First-principles data

compound; space group; case; theory; remark; result
Zr3TiSe4; Fdd2; -; SCAN+rVV10; -; N(E) within ~0.4 eV of E_F 0.456 states/eV per atom
Ti3Mo5; P4/mmm; +2.4% biaxial strain parallel to (110); HSE06; doubtful; ΔE vs. the undeformed cell 9.224 meV per atom
LiAgAl2Sn2Se8; Imm2; -; AM05; -; calculated electronic band gap 0.22 eV
Pb2Hf7O16; R-3; +1.8% shear strain between [1-100] and [0001]; PBEsol; -; calculated direct band gap 3.661 eV
C14H6Br2O2; P-1; -; rVV10; -; distance from carbon to the furthest atom in its first coordination sphere 1.478 Å
Cs2LiAlH6; Fm-3m; on the lattice of Rb2LiAlH6; PBEsol; -; "hole conductivity effective mass (directional harmonic mean) 0.648 m_0; median optical transition energy 6.653 eV"
ZnIn3AsTe4; P1; P1 ordering, 39% unlike pairs; GW (G0W0 from r²SCAN); -; calculated electronic band gap 1.41 eV
ordered Cs0.5Na0.5Br; P4/nmm; -1.5% biaxial strain parallel to (001); HSE06+BSE; -; real part of the complex refractive index at 589 nm with excitonic effects 1.837
Au2Zn3Ga3; R32; -; PET-OMAD-S (machine-learned potential); without LO-TO splitting; top zone-centre optical mode 257 cm^-1
MnBiO3; Pm-3m; -; r²SCAN+rVV10; -; formation enthalpy -1.62 eV atom⁻¹
Mo2Ru3Ni3; P-6m2; -; HSE12s; -; calculated electronic band gap 0.00 eV
LiIrSi2O6; R3; -; r2SCAN; -; formation enthalpy -2.03 eV atom⁻¹
Ca5PdAg4; P4/mmm; uniaxial strain ∥ [100]: +1%, transverse dimensions constant; r²SCAN+SOC; -; "N(E) within ~0.2 eV of E_F 0.575 states/eV per atom; ΔE vs. the undeformed cell 0.542 meV per atom; longitudinal stress in uniaxial tension (+) or compression (−) 0.602 GPa"
ordered MgIn1.5Ga0.5O4; R-3m; -; SevenNet-0 (machine-learned potential); -; bulk modulus B 135 GPa
PdSiS; Pca2_1; -; BEEF-vdW; -; atomic volume 17.0 Å3/atom
ordered Rb1.5K0.5ZnPb; Pm; -; PET-OMAD-S (machine-learned potential); -; formation enthalpy -0.09 eV atom⁻¹